Calculated properties

## La2RhPd3Sn4 (space group P-4m2)
DFT (r2SCAN) results
reflectivity at 450 nm: 35 %
reflectivity at 550 nm: 52 %
reflectivity at 633 nm: 54 %
reflectivity at 650 nm: 55 %